Simulation summary

compound; symmetry; functional; remark; total magnetic moment per atom [μ_B/atom]
Mn2RuC6As6; P-31m; HSE12s; not the ground state; 0.00